Computed values

At the DFT (PBEsol) level, Co4P4Se3S (R3) (+3% biaxial strain in the (11-20) plane, other dimensions held) shows a calculated electronic band gap of 0.7 eV.